## BaSrZr2O6 [Pmm2]
SevenNet-0 (machine-learned potential) results
K_0: 144 GPa

## copper(I) oxide [Pn3̄m, no. 224]
PBEsol results
remark: doubtful
K_0: 130 GPa
experiment: bulk modulus 110 GPa (cuprite, 300 K, adiabatic)

## NaCl-type scandium bismuthide
revTPSS results
K_0: 64 GPa

## BaMn2HfO6 [R3]
PET-OMat-S (machine-learned potential) results
K_0: 110 GPa

## HfNbN2 [P-6m2]
MACE-MPA-0 (machine-learned potential) results
K_0: 313 GPa

## CsGeBrI₂ [Cm, no. 8]
PBE results
K_0: 8 GPa

## WReSe₃Te [P3m1, no. 156]
rev-vdW-DF2 results
K_0: 44 GPa

## In₂AsBi [P4̄m2, no. 115]
PET-MAD-S 1.6 (machine-learned potential) results
K_0: 54 GPa

## cadmoselite (cadmium selenide)
PBEsol results
K_0: 52 GPa
experiment: bulk modulus 53 GPa

## cubic perovskite ScLaO₃ [Pm3̄m, no. 221], at the lattice parameters of ScInO₃
revPBE results
K_0: 149 GPa

## MgCuO₂ [Pmc2₁, no. 26]
PET-OMat-S (machine-learned potential) results
K_0: 123 GPa

## TiBi₂FeO₆ [C2/m, no. 12]
PET-OMat-S (machine-learned potential) results
K_0: 34 GPa

## MgCd₅S₃Se₃ [Pm, no. 6]
MACE-MPA-0 (machine-learned potential) results
K_0: 45 GPa

## hcp Ir [P63/mmc]
PET-OMat-S (machine-learned potential) results
K_0: 335 GPa
experiment: Ir (fcc, Fm-3m): bulk modulus 360 GPa

## Li₂H₆SeSO₁₀ [P1, no. 1]
PBEsol results
K_0: 18 GPa

## HfTiN [Pmn21]
PET-OMAD-S (machine-learned potential) results
K_0: 178 GPa

## PbSi₇ [Pm, no. 6]
r2SCAN results
K_0: 82 GPa

## ordered CdS₀.₂₅Se₀.₅Te₀.₂₅ [Cm, no. 8]
Stillinger-Weber (force field) results
K_0: 52 GPa

## RuFe₃Sn₄ [R3, no. 146]
PET-OMat-S (machine-learned potential) results
K_0: 82 GPa

## Rb₃Sr [Pm3̄m, no. 221]
r2SCAN results
K_0: 4 GPa

## ordered Zn₀.₂₅Cd₀.₇₅S [P4̄3m, no. 215]
Stillinger-Weber (force field) results
K_0: 65 GPa

## CdMg₆Se₃Te₄ [R3m, no. 160]
PET-OMat-S (machine-learned potential) results
K_0: 38 GPa

## Li₂Co₃TaO₈ [R3̄m, no. 166]
PET-OMat-S (machine-learned potential) results
K_0: 130 GPa

## Fe2Co2PtNi7 [Pmm2]
PET-OMat-S (machine-learned potential) results
K_0: 191 GPa